Simulation summary

Calculations on largely disordered HfNi on amorphous Al2O3 with 2 O/nm² between them with r2SCAN meta-GGA (remark: a learned potential made the glass; this method failed its lab check) yield an effective metal work function of 3.666 eV.
Calculations on a-Hf$_{0.8}$Ti$_{0.2}$O$_{1.22}$N$_{0.52}$ in contact with 4H-SiC with dielectric-dependent PBE0 (remark: a learned potential made the glass) yield a computed band gap of the dielectric of 3.993 eV.
With dielectric-dependent PBE0, we obtain for a-Ga$_{0.9}$Sc$_{0.1}$O$_{1.5}$ in contact with GaN (remark: a learned potential made the glass) a computed band gap of the dielectric of 4.867 eV.
With HSE06+SOC, we obtain for AlSb/AlP0.1875Sb0.8125 on GaSb(001) a ΔE$_{c}$ (AlP$_{0.1875}$Sb$_{0.8125}$ relative to AlSb) of -0.251 eV, a ΔE$_{v}$ (AlSb relative to AlP$_{0.1875}$Sb$_{0.8125}$) of 0.102 eV, a computed energy gap of AlSb of 1.456 eV and a computed energy gap of AlP$_{0.1875}$Sb$_{0.8125}$ of 1.307 eV.